DFT results

| compound | system | theory | remark | log10 of an upper bound on the high-pressure rate constant in s⁻¹ (200 °C) | log10 of an upper bound on the high-pressure rate constant in s⁻¹ (300 °C) | log10 of an upper bound on the high-pressure rate constant in s⁻¹ (400 °C) |
|---|---|---|---|---|---|---|
| the gas-phase reaction [Cu(Me-amd)]2 → 2 Cu(Me-amd) | Me-amd: N,N'-dimethylacetamidinato | a collision-limit estimate on CCSD(T)//PBE0-D3(BJ) | not checked against measurements | -26.9 | -18.5 | -12.6 |